Calculations on In12Al11GeP20Sb4 in P3m1, #156 with HSE06 yield a N(E) within ~0.4 eV of EF of 0.067 states/eV per atom. With HSE06, we obtain for tungsten replacing titanium (W(Ti)) (4-fold site) in ZrTi2NiSi4 in Pm, #6 (12.5% W) a N(E) within ~0.4 eV of EF of 0.371 states/eV per atom. Calculations on Fe substituting for Pt in Pt6Ga8Ge in R-3 (1 in 12) with HISS yield a N(E) within ~0.4 eV of EF of 0.184 states/eV per atom. With HISS, we obtain for YAl6 in P4/nbm, #125 a N(E) within ~0.4 eV of EF of 0.203 states/eV per atom. Calculations on a neutral tin vacancy defect (Vac(Sn)) in RhSn4 in C2/m, #12 (30-atom cell) with HSEsol yield a N(E) within ~0.4 eV of EF of 0.377 states/eV per atom. With r2SCAN, we obtain for indium replacing gallium (In(Ga)) in Ga2Al in P4/mmm, #123 (1 in 36) a N(E) within ~0.4 eV of EF of 0.359 states/eV per atom. With rev-vdW-DF2, we obtain for TaWSe4 in P-6m2, #187 a N(E) within ~0.4 eV of EF of 0.391 states/eV per atom. With LDA, we obtain for a neutral oxygen interstitial (O(i)) in Ti6Sn2O in P-3m1, #164 (27-atom cell) a N(E) within ~0.4 eV of EF of 0.899 states/eV per atom. With PBEsol, we obtain for Mn substituting for Mo (next to 6 Ge and 4 Si) in WMo2Ge3Si3 in Cm (1 in 6) a N(E) within ~0.4 eV of EF of 0.219 states/eV per atom, a spin polarisation in the vicinity of the Fermi level of 13.66 %, a total spin moment ms of the cell of 0.825 μB and a highest spin magnetic moment among all atomic sites of 0.907 μB. With PBEsol, we obtain for cobalt replacing molybdenum (Co(Mo)) in A15 Mo3Al (4.17% Co) a N(E) within ~0.4 eV of EF of 0.536 states/eV per atom. With r2SCAN+rVV10, we obtain for Sb substituting for Co in Co2HfSi2 in I4/mmm (1 in 10) a N(E) within ~0.4 eV of EF of 0.505 states/eV per atom. Calculations on Se substituting for Te in Ni5InTe in P4/mmm (1 in 4) with r2SCAN+SOC yield a N(E) within ~0.4 eV of EF of 0.594 states/eV per atom. Calculations on a neutral oxygen interstitial defect (O(i)) in Fe2Pd3Ni3 in Pmmm, #47 (32-atom cell) with PBEsol yield a N(E) within ~0.4 eV of EF of 0.924 states/eV per atom, a spin polarisation in the vicinity of the Fermi level of -58.26 %, a total spin moment ms of the cell of 37.07 μB and a highest spin magnetic moment among all atomic sites of 3.111 μB. Calculations on La3Cu4P4 in Immm with PBEsol yield a N(E) within ~0.4 eV of EF of 0.379 states/eV per atom. Calculations on neutral titanium on the aluminum site (Ti(Al)) in TiCu2Al in P2/m, #10 (36-atom cell) with HSE06 yield a N(E) within ~0.4 eV of EF of 0.569 states/eV per atom. With vdW-DF-cx, we obtain for platinum replacing titanium (Pt(Ti)) (site 2 of 2) in Ti3NiS6 in R-3, #148 (16.7% Pt) a N(E) within ~0.4 eV of EF of 0.537 states/eV per atom. With HISS, we obtain for Sr2Zn3Ga4Ge in P-4m2, #115 a N(E) within ~0.4 eV of EF of 0.273 states/eV per atom. With HSEsol, we obtain for a neutral indium vacancy defect (Vac(In)) in AuInSb in P3m1, #156 (27-atom cell) a N(E) within ~0.4 eV of EF of 0.433 states/eV per atom. Calculations on NbMo3S4Se4 in Pmm2, #25 with HSE12s yield a N(E) within ~0.4 eV of EF of 0.269 states/eV per atom. With HISS, we obtain for La6NO5 in C2/m, #12 a N(E) within ~0.4 eV of EF of 0.333 states/eV per atom. With r2SCAN+rVV10, we obtain for Pt substituting for Ni in MoNiCu2 in P4mm (1 in 8) a N(E) within ~0.4 eV of EF of 0.634 states/eV per atom. Calculations on a substitutional silver impurity (Ag(Au)) in fcc gold (12.5% Ag) with PBEsol yield a N(E) within ~0.4 eV of EF of 0.309 states/eV per atom. Calculations on ScRh6Ga5 in C2/m, #12 with TASK yield a N(E) within ~0.4 eV of EF of 0.343 states/eV per atom. With PBEsol, we obtain for a neutral magnesium vacancy defect (Vac(Mg)) (next to 1 Cu, 2 Ir, 5 La and 4 Mg) in Mg4La2IrCu in Amm2, #38 (24-atom cell) a N(E) within ~0.4 eV of EF of 0.648 states/eV per atom.